## N on As's site with added H near the interface of Al2O3 on As-terminated In0.5Ga0.5As(001), distance from interface 1 3.8 Å, within In$_{0.5}$Ga$_{0.5}$As, upper (001) face ending in As and adjoining Al$_2$O$_3$
TASK results
remark: one site in one model; a metastable level in HSE06; the same calculation in HSE06 missed its lab check
transition level above valence band of In0.5Ga0.5As (+1/0): 0.63 eV